Computed values

crystal & method & remark & Sharvin conductance per unit area through the (001) plane [×10¹⁵ S/m²] & Sharvin conductance per unit area through the (100) plane [×10¹⁵ S/m²] & Sharvin conductance per unit area through the (010) plane [×10¹⁵ S/m²] & Sharvin conductance per unit area through the (110) plane [×10¹⁵ S/m²] & Sharvin conductance per unit area through the (101) plane [×10¹⁵ S/m²] & Sharvin conductance per unit area through the (011) plane [×10¹⁵ S/m²] \\
\hline
β-tungsten monoboride & PBEsol & not checked against measurements & 1.25 & 0.971 & 1.02 & 0.988 & 1.09 & 1.21 \\